DFT results

compound & space group & system & theory & result \\
\hline
SrCa2Zn4 & Immm & (101) surface, ending in half a plane of Sr over Ca & r²SCAN & outward shift δz of outer Sr atoms with respect to mid-slab -0.09 Å \\
Cr2N (0001) & P-31m, #162 & terminated by half a layer of N, with Cr beneath & r²SCAN & outward shift δz of outer N atoms with respect to mid-slab -0.23 Å \\
hexagonal Ni2P (10-10) & - & Ni-terminated, with P, Ni and Ni2P beneath & r²SCAN & outward shift δz of outer Ni atoms with respect to mid-slab -0.29 Å \\
BaAg2TiS4 (010) & I222, #23 & terminated by 2 S, with BaAg2Ti beneath & r²SCAN & outward shift δz of outer S atoms with respect to mid-slab 0.09 Å \\
Li8PbO6 & R-3 & (0001) surface, ending in 3 Li over 3 O & r²SCAN & outward shift δz of outer Li atoms with respect to mid-slab -0.04 Å \\
CuScOSe (102) & P4/nmm, #129 & CuO-terminated, with Se beneath & r²SCAN & outward shift δz of outer O atoms with respect to mid-slab -0.06 Å; outward shift δz of outer Cu atoms with respect to mid-slab -0.56 Å \\
Ti2NbC2 (101) & C2/c, #15 & Ti2NbC2-terminated, with Ti2NbC2 beneath & r²SCAN & outward shift δz of outer C atoms with respect to mid-slab -0.03 Å; outward shift δz of outer Ti atoms with respect to mid-slab -0.25 Å; outward shift δz of outer Nb atoms with respect to mid-slab 0.02 Å \\
orthorhombic Sc2W3O12 (100) & - & O-terminated, with O and WO beneath & r²SCAN & outward shift δz of outer O atoms with respect to mid-slab -0.14 Å \\